Simulation summary

LDA gives the (001) monoclinic intermetallic Nb3Mo4 surface [No. 12] (21.3 Å slab) a near-Fermi-level density of states (DOS, window half-width ≈ 0.2 eV) of 0.731 states/eV per atom.
PET-OMAD-S+D3(BJ) (machine-learned potential) predicts that a (010)-oriented surface of monoclinic Cd3HgZnTe5 (cadmium mercury zinc telluride) [No. 8] (6.8 Å slab) has a specific surface energy of 0.48 J/m2.
LDA predicts that the (010) surface of HfTiGe2 [Amm2] (3.8 Å film) (remark: doubtful: it includes the strain energy of another functional's geometry) has a specific surface energy of 2.16 J/m2.
PBEsol predicts that W2CrMoO12 [P4] has a cell volume per atom of 13.0 Å3/atom.
PBE predicts that the (110) tetragonal ordered Ta0.5Nb0.5Ru surface [No. 123] (6.4 Å slab) has a vacuum work function of 4.19 eV.
SCAN predicts that a neutral C-site vacancy in trigonal Ta4CN [No. 164] (supercell size: 24 atoms, reference: pure elements) (remark: doubtful: it includes the strain energy of another functional's geometry) has an E_form of 2.99 eV.
LDA gives a neutral S vacancy in HfSSe [P-3m1] (24-atom cell, from the pure elements) (remark: doubtful: it includes the strain energy of another functional's geometry) an E_form of 4.33 eV.
HSE06 gives a (100)-oriented surface of monoclinic HfWO4 (hafnium tungsten oxide) [No. 4] (9.8 Å slab) an ionization potential (IP) of 5.02 eV.
r2SCAN+D3(BJ) gives a (0001) thin film of tellurium (thickness t ≈ 12 Å) an ionization potential (IP) of 5.36 eV.
HSE06 gives a neutral In-site vacancy (site 4 of 4) in triclinic In4Ga2P3As3 [No. 1] (24-atom simulation cell) (remark: doubtful: the moment doesn't fit the electron count, so bands are partly filled on this k-mesh) a computed energy gap between occupied and unoccupied states of 0.000 eV, a cell spin magnetic moment of 1.999 Bohr magnetons and a max. atomic spin moment m_s of 0.338 Bohr magnetons.
PBE predicts that the (001) tetragonal rutile vanadium(IV) oxide surface (5.6 Å slab) has a near-Fermi-level density of states (DOS, window half-width ≈ 0.2 eV) of 0.449 states/eV per atom, a spin polarization near E_F of 99.68 % and a max. atomic spin moment m_s of 1.260 Bohr magnetons.
PBEsol gives the (010) surface of FeNiB2 [Pmc21] (11.7 Å film) a near-Fermi-level density of states (DOS, window half-width ≈ 0.2 eV) of 0.512 states/eV per atom, a spin polarization near E_F of -23.59 % and a max. atomic spin moment m_s of 1.246 Bohr magnetons.
PBEsol gives the (110) surface of MoB4 [Immm] (7.6 Å film) a vacuum work function of 5.10 eV.
PBEsol gives rhombohedral ordered Sc0.5In0.5N [No. 166] a unit-cell parameter a of 3.252 Å, a cell parameter along the c axis of 15.57 Å, a crystal density of 6.562 g/cc, an average nearest-neighbour interatomic distance of 2.264 Å and a mean Sc–neighbor distance (6 nearest neighbors) of 2.245 Å.
PET-OMAD-S (machine-learned potential) gives orthorhombic Au3In2GaSb2 (gold indium gallium antimonide) [No. 25] a G_VRH of 13.75 GPa, an aggregate Young's modulus Y (VRH) of 38.66 GPa, a Γ-point frequency of the computational cell's topmost phonon branch of 199.0 cm^-1, a formation energy referenced to the Pmm2 phases of Au3In3Sb2 and Au3Ga3Sb2 of 5.582 meV per atom, a Poisson's ratio (Voigt–Reuss–Hill average) of 0.406 and a polycrystalline longitudinal elastic wave velocity v_l of 2.957 km s⁻¹.
r2SCAN predicts that Br replacing Se in hexagonal MoSeTe [No. 187] (1 in every 8 substituted) has a max. atomic spin moment m_s of 0.465 Bohr magnetons.
LDA gives LiAgTa2Te6 [C2/m] a near-Fermi-level density of states (DOS, window half-width ≈ 0.4 eV) of 0.233 states/eV per atom.
GW (G0W0@PBEsol) gives cubic ordered Al0.25Ga0.75P [No. 215] a computed band gap E_g of 2.05 eV.
PET-MAD-S 1.6 (machine-learned potential) predicts that W replacing Nb in monoclinic Ta2NbC3 (tantalum niobium carbide) [No. 12] (1 in every 5 substituted) has a substitutional energy of 1.83 eV.
HSEsol gives the (11-20) rhombohedral Al4PAs2Sb surface [No. 160] (10.2 Å slab) an electron affinity of 4.40 eV.
PBEsol predicts that the (110) orthorhombic HfTiGe2Si2 surface [No. 22] (4.3 Å slab) has a specific surface energy of 1.49 J/m2.
LDA gives orthorhombic GeSn2SiO8 [No. 47] an orientationally averaged effective hole mass (harmonic average) of 1.501 m₀ and a formation energy referenced to the Pmmm phases of GeSi3O8 and GeSn3O8 of 56.58 meV per atom.
LDA gives a (11-20)-oriented surface of trigonal Rb2PdC2 (rubidium palladium carbide) [No. 164] (10.9 Å slab) (remark: doubtful: it includes the strain energy of another functional's geometry) a specific surface energy of 0.34 J/m2.
r2SCAN predicts that the (010) surface of monoclinic ZrO2 [P21/c] (5.2 Å film) has an electron affinity of 1.31 eV. When ZrO2 (phase not stated) is measured, the electron affinity is 2.5 eV.